First-principles data

interstitially N-doped Σ5 (310)[001] symmetric tilt GB in CsCl-type NiAl, GB solute coverage = 1.29 atoms nm⁻² | DFT (PBEsol) (remark: not checked against measurements) | energy of segregation from the same kind of site in bulk NiAl to the most stable site (negative if bound) -1.24 eV